Computed values

Al(N(CH₃)₂)Cl₂ fragment on the aluminum/Ru-terminated RuAl(110) surface | rev-vdW-DF2 | Al-Cl bond length within the adsorbate 2.21 Å